{"formula": "O diffusion along the coincidence interface of Ir(111) with N-terminated wurtzite AlN(000-1)", "case": "coincidence-site match of 4:3 surface cells, θ = 30°, AlN strain 1%, 1%", "xc": "PBEsol", "remark": "the same calculation in r2SCAN missed its lab check; an idealized interface; metastable, as the host can rebuild around the defect", "energy difference between interstitial O and the most stable state of O there [eV]": 0.00}
{"formula": "diffusive transport of oxygen along the Ir(111)/TiN(111) coincidence interface (TiN terminated by Ti)", "case": "coincidence-site match of 16:13 surface cells, θ = 13.9°, TiN strain 0.8%, 0.8%", "xc": "PBEsol", "remark": "the same calculation in r2SCAN missed its lab check; an idealized interface", "energy difference between interstitial O and the most stable state of O there [eV]": 0.00}